DFT (r2SCAN) predicts that In7P2As2Sb3 (R3m, no. 160) has a ΔEf of -0.28 eV atom⁻¹.
HSE12+SOC gives ordered In0.5Ga0.5As0.5Sb0.5(110) (P222_1, no. 17) (film thickness 8.6 Å) an electron affinity (EA) of 3.54 eV.
AM05 predicts that a film with its surfaces parallel to the (110) planes of RuCuZn2 (roughly 8 Å in thickness, outermost Cu sites occupied by Pd) has a work function of 4.57 eV.
HISS gives ordered Cd0.25Hg0.75Te(11-20) (R3m, no. 160) (film thickness 11.5 Å) an ionisation energy of 5.61 eV.